According to DFT-r2SCAN, Y₂Co₂In in #15 has a Vzz at the Y nucleus of 4.48 ×10²¹ V/m², an asymmetry parameter of the electric field gradient at Y of 0.81, a Vzz at the Co nucleus of 1.54 ×10²¹ V/m², an asymmetry parameter of the electric field gradient at Co of 0.40, a Co quadrupolar coupling magnitude of 15.6 MHz and a frequency of the uppermost Co NQR line of 3.29 MHz.
According to r²SCAN+rVV10, La₄CuAu₂Sb₈ in #121 has a Vzz at the La nucleus of 1.47 ×10²¹ V/m², an asymmetry parameter of the electric field gradient at La of 0.84, a La quadrupolar coupling magnitude of 7.34 MHz, a frequency of the uppermost La NQR line of 1.46 MHz, a Vzz at the Cu nucleus of -0.79 ×10²¹ V/m² and an asymmetry parameter of the electric field gradient at Cu of 0.00.
According to r²SCAN+rVV10, Cs3GdP2S8 in P21 has a Vzz at the Gd nucleus of -9.27 ×10²¹ V/m², an asymmetry parameter of the electric field gradient at Gd of 0.21, a Gd quadrupolar coupling magnitude of 285 MHz and a frequency of the uppermost Gd NQR line of 143 MHz.
At the DFT-r2SCAN level, RhPdZnIn in #47 shows a Vzz at the Zn nucleus of 2.45 ×10²¹ V/m², an asymmetry parameter of the electric field gradient at Zn of 0.56, a Zn quadrupolar coupling magnitude of 7.22 MHz, a frequency of the uppermost Zn NQR line of 2.05 MHz, a Vzz at the In nucleus of 5.80 ×10²¹ V/m² and an asymmetry parameter of the electric field gradient at In of 0.06.
At the DFT-r2SCAN level, Au2CuIn in I-4m2 shows a Vzz at the Cu nucleus of 1.06 ×10²¹ V/m², an asymmetry parameter of the electric field gradient at Cu of 0.00, a Cu quadrupolar coupling magnitude of 5.64 MHz, a frequency of the uppermost Cu NQR line of 2.82 MHz, a Vzz at the In nucleus of 1.03 ×10²¹ V/m² and an asymmetry parameter of the electric field gradient at In of 0.00.
At the DFT-r2SCAN level, Ti2V4Ga3N3 in C2/c shows a Vzz at the Ti nucleus of 0.46 ×10²¹ V/m², an asymmetry parameter of the electric field gradient at Ti of 0.08, a Ti quadrupolar coupling magnitude of 2.75 MHz and a frequency of the uppermost Ti NQR line of 0.589 MHz.
According to DFT-r2SCAN, Sr₃TiNb₄O₁₅ in #7 has a Vzz at the Ti nucleus of 3.64 ×10²¹ V/m², an asymmetry parameter of the electric field gradient at Ti of 0.34, a Ti quadrupolar coupling magnitude of 21.8 MHz and a frequency of the uppermost Ti NQR line of 4.61 MHz.
According to DFT-r2SCAN, SrRu2Zn2C in P4/mmm has a Vzz at the C nucleus of 3.92 ×10²¹ V/m² and an asymmetry parameter of the electric field gradient at C of 0.00.
At the r²SCAN+rVV10 level, ZnInCl5 in C2/c shows a Vzz at the Zn nucleus of -2.60 ×10²¹ V/m², an asymmetry parameter of the electric field gradient at Zn of 0.77, a Zn quadrupolar coupling magnitude of 7.67 MHz, a frequency of the uppermost Zn NQR line of 2.11 MHz, a Vzz at the In nucleus of -4.33 ×10²¹ V/m² and an asymmetry parameter of the electric field gradient at In of 0.41.
At the DFT-r2SCAN level, SrMg2In3 in P63/mmc shows a Vzz at the Sr nucleus of -0.54 ×10²¹ V/m², an asymmetry parameter of the electric field gradient at Sr of 0.00, a Sr quadrupolar coupling magnitude of 4.00 MHz, a frequency of the uppermost Sr NQR line of 0.667 MHz, a Vzz at the Mg nucleus of 0.97 ×10²¹ V/m² and an asymmetry parameter of the electric field gradient at Mg of 0.00.
According to DFT-r2SCAN, Rh3Pd2B2 in C2/m has a Vzz at the Pd nucleus of 1.89 ×10²¹ V/m², an asymmetry parameter of the electric field gradient at Pd of 0.70, a Pd quadrupolar coupling magnitude of 30.1 MHz, a frequency of the uppermost Pd NQR line of 8.37 MHz, a Vzz at the B nucleus of 0.49 ×10²¹ V/m² and an asymmetry parameter of the electric field gradient at B of 0.61.
According to DFT-r2SCAN, AgZn₂Ga₈ in #2 has a Vzz at the Ag nucleus of -3.37 ×10²¹ V/m², an asymmetry parameter of the electric field gradient at Ag of 1, a Vzz at the Zn nucleus of -2.32 ×10²¹ V/m², an asymmetry parameter of the electric field gradient at Zn of 0.27, a Zn quadrupolar coupling magnitude of 6.84 MHz and a frequency of the uppermost Zn NQR line of 2.02 MHz.
According to DFT-r2SCAN, BaRh₂Si₂ in #70 has a Vzz at the Ba nucleus of 10.0 ×10²¹ V/m², an asymmetry parameter of the electric field gradient at Ba of 0.60, a Ba quadrupolar coupling magnitude of 57.1 MHz, a frequency of the uppermost Ba NQR line of 30.2 MHz, a Vzz at the Rh nucleus of -3.55 ×10²¹ V/m² and an asymmetry parameter of the electric field gradient at Rh of 0.63.
According to r²SCAN+rVV10, Ba₆BiP₂I₃ in #12 has a Vzz at the Bi nucleus of 12.3 ×10²¹ V/m², an asymmetry parameter of the electric field gradient at Bi of 0.57, a Bi quadrupolar coupling magnitude of 126 MHz, a frequency of the uppermost Bi NQR line of 20.4 MHz, a Vzz at the P nucleus of 1.17 ×10²¹ V/m² and an asymmetry parameter of the electric field gradient at P of 0.53.
At the DFT-r2SCAN level, HfRhAuZn in #119 shows a Vzz at the Zn nucleus of 0.54 ×10²¹ V/m², an asymmetry parameter of the electric field gradient at Zn of 0.00, a Zn quadrupolar coupling magnitude of 1.59 MHz and a frequency of the uppermost Zn NQR line of 0.476 MHz.
At the DFT-r2SCAN level, Hf₄NbGa₃ in #140 shows a Vzz at the Hf nucleus of -5.28 ×10²¹ V/m², an asymmetry parameter of the electric field gradient at Hf of 0.40, a Hf quadrupolar coupling magnitude of 431 MHz, a frequency of the uppermost Hf NQR line of 90.8 MHz, a Vzz at the Nb nucleus of 7.86 ×10²¹ V/m² and an asymmetry parameter of the electric field gradient at Nb of 0.00.
According to r²SCAN+rVV10, TlLuMnSe₃ in #63 has a Vzz at the Mn nucleus of -3.61 ×10²¹ V/m², an asymmetry parameter of the electric field gradient at Mn of 0.04, a Mn quadrupolar coupling magnitude of 28.8 MHz and a frequency of the uppermost Mn NQR line of 8.65 MHz.
At the DFT-r2SCAN level, NaMg₂V₃O₁₀ in #2 shows a Vzz at the Na nucleus of 1.17 ×10²¹ V/m², an asymmetry parameter of the electric field gradient at Na of 0.33, a Na quadrupolar coupling magnitude of 2.95 MHz and a frequency of the uppermost Na NQR line of 1.50 MHz.
According to DFT-r2SCAN, CaPt₃P in #99 has a Vzz at the Ca nucleus of 1.39 ×10²¹ V/m², an asymmetry parameter of the electric field gradient at Ca of 0.00, a Ca quadrupolar coupling magnitude of 1.37 MHz, a frequency of the uppermost Ca NQR line of 0.294 MHz, a Vzz at the P nucleus of -2.29 ×10²¹ V/m² and an asymmetry parameter of the electric field gradient at P of 0.00.
According to DFT-r2SCAN, LaPt₃Si₂ in #12 has a Vzz at the La nucleus of -5.88 ×10²¹ V/m², an asymmetry parameter of the electric field gradient at La of 0.06, a La quadrupolar coupling magnitude of 29.3 MHz and a frequency of the uppermost La NQR line of 6.28 MHz.
According to DFT-r2SCAN, Ba₁₀Ge₇O₃ in #187 has a Vzz at the O nucleus of -2.25 ×10²¹ V/m², an asymmetry parameter of the electric field gradient at O of 0.79, an O quadrupolar coupling magnitude of 1.39 MHz and a frequency of the uppermost O NQR line of 0.382 MHz.
At the DFT-r2SCAN level, La₈Si₅ON₁₄ in #2 shows a Vzz at the O nucleus of 2.96 ×10²¹ V/m², an asymmetry parameter of the electric field gradient at O of 0.59, an O quadrupolar coupling magnitude of 1.83 MHz and a frequency of the uppermost O NQR line of 0.519 MHz.
At the DFT-r2SCAN level, ordered Sr₀.₅Ca₀.₅B₆ in #225 shows a Vzz at the Sr nucleus of 0.00 ×10²¹ V/m², a Vzz at the Ca nucleus of 0.00 ×10²¹ V/m², a Vzz at the B nucleus of -1.16 ×10²¹ V/m², an asymmetry parameter of the electric field gradient at B of 0.04, a B quadrupolar coupling magnitude of 1.14 MHz and a frequency of the uppermost B NQR line of 0.571 MHz.
At the r²SCAN+U level, CsTi₃F₉ in #12 shows a Vzz at the Cs nucleus of 3.99 ×10²¹ V/m², an asymmetry parameter of the electric field gradient at Cs of 0.26, a Cs quadrupolar coupling magnitude of 0.331 MHz and a frequency of the uppermost Cs NQR line of 0.070 MHz.
According to r²SCAN+rVV10, Rb₂CuIrCl₆ in #164 has a Vzz at the Rb nucleus of 2.21 ×10²¹ V/m², an asymmetry parameter of the electric field gradient at Rb of 0.00, a Rb quadrupolar coupling magnitude of 7.12 MHz, a frequency of the uppermost Rb NQR line of 3.56 MHz, a Vzz at the Cu nucleus of 0.75 ×10²¹ V/m² and an asymmetry parameter of the electric field gradient at Cu of 0.00.
At the DFT-r2SCAN level, K₂H₂Se in #15 shows a Vzz at the K nucleus of 0.48 ×10²¹ V/m², an asymmetry parameter of the electric field gradient at K of 0.23, a K quadrupolar coupling magnitude of 0.704 MHz, a frequency of the uppermost K NQR line of 0.355 MHz, a Vzz at the H nucleus of 3.06 ×10²¹ V/m² and an asymmetry parameter of the electric field gradient at H of 0.00.
At the DFT-r2SCAN level, MgTiMoO6 in P42nm shows a Vzz at the Mg nucleus of -0.42 ×10²¹ V/m², an asymmetry parameter of the electric field gradient at Mg of 0.79, a Mg quadrupolar coupling magnitude of 2.02 MHz, a frequency of the uppermost Mg NQR line of 0.554 MHz, a Vzz at the Ti nucleus of -0.79 ×10²¹ V/m² and an asymmetry parameter of the electric field gradient at Ti of 0.72.
At the DFT-r2SCAN level, PdAsS in #29 shows a Vzz at the As nucleus of 13.7 ×10²¹ V/m², an asymmetry parameter of the electric field gradient at As of 0.16, an As quadrupolar coupling magnitude of 103 MHz, a frequency of the uppermost As NQR line of 51.9 MHz, a Vzz at the S nucleus of 7.37 ×10²¹ V/m² and an asymmetry parameter of the electric field gradient at S of 0.23.
At the r²SCAN+U level, Mn₂O(PO₄) in #15 shows a Vzz at the P nucleus of -1.17 ×10²¹ V/m² and an asymmetry parameter of the electric field gradient at P of 0.71.
At the DFT-r2SCAN level, Ag5Zn2Al2 in P-1 shows a Vzz at the Zn nucleus of 3.80 ×10²¹ V/m², an asymmetry parameter of the electric field gradient at Zn of 0.38, a Zn quadrupolar coupling magnitude of 11.2 MHz, a frequency of the uppermost Zn NQR line of 3.28 MHz, a Vzz at the Al nucleus of -1.05 ×10²¹ V/m² and an asymmetry parameter of the electric field gradient at Al of 0.43.
According to DFT-r2SCAN, Ba3Pd7Cu2 in R-3m has a Vzz at the Cu nucleus of -5.27 ×10²¹ V/m², an asymmetry parameter of the electric field gradient at Cu of 0.00, a Cu quadrupolar coupling magnitude of 28.0 MHz and a frequency of the uppermost Cu NQR line of 14.0 MHz.
According to DFT-r2SCAN, Ag₅Se₂S in #44 has a Vzz at the Se nucleus of -6.06 ×10²¹ V/m², an asymmetry parameter of the electric field gradient at Se of 0.14, a Vzz at the S nucleus of 2.73 ×10²¹ V/m², an asymmetry parameter of the electric field gradient at S of 0.99, a S quadrupolar coupling magnitude of 4.57 MHz and a frequency of the uppermost S NQR line of 2.63 MHz.